DFT results

Crystal, System, Functional, Remark, "O K-edge NEXAFS centroid shift from the defect-free reference at the same atom, averaged over 3 sites with 2 Zn nearest neighbors [eV]", "O K-edge NEXAFS centroid shift from the defect-free reference at the same atom, averaged over 9 sites with 3 Zn nearest neighbors [eV]"
amorphous Ga-Zn mixed oxide with a molar Ga-to-Zn ratio of 1:2, hydroxyl's O at interstitial H (charge +1), r2SCAN with a full core hole, such values missed their lab check; a learned potential made the glass; most sites include a lasting rearrangement of the glass, 0.90, 0.79